Calculated properties

formula & symmetry & system & method & result \\
\hline
Al7N2P4As & R3m & - & PBEsol & c$_{44}$ 39.64 GPa; VRH Poisson's ratio 0.309; Vickers hardness predicted by an empirical model 6.318 GPa; polycrystalline longitudinal sound velocity 7.368 km s⁻¹; transverse acoustic velocity v$_{T}$ in polycrystalline form 3.873 km s⁻¹; Debye temperature from elastic constants 495.0 K \\
PbGeTe4 & I422 & +0.5% biaxial strain in the (001) plane & r²SCAN & lowest zone-centre optic mode frequency (negative when imaginary) -114.5 cm^-1 \\
Cd$_{2}$MgS$_{3}$ & Cmc2$_{1}$, #36 & - & TASK & calculated band-gap energy 3.62 eV \\
CGe$_{7}$ & Pmm2, #25 & - & GFN1-xTB (tight binding) & density of electronic states g(E) within roughly 0.2 eV on either side of the Fermi level 0.059 states/eV per atom \\
Ag2HgGeTe4 & I-42m & - & HSE06 & calculated band-gap energy 0.25 eV \\
ordered Ba$_{0.5}$Sr$_{0.5}$O & P4/mmm, #123 & - & r²SCAN+D3(BJ) & highest Γ-point phonon frequency of the simulation cell 384.0 cm^-1 \\
Sc$_{2}$PBi & P6$_{3}$/mmc, #194 & 2 GPa & vdW-DF3-opt1 & calculated band-gap energy 0.00 eV \\
Ti$_{2}$SiC MAX phase & - & - & OFR2 & density of electronic states g(E) within roughly 0.2 eV on either side of the Fermi level 0.389 states/eV per atom \\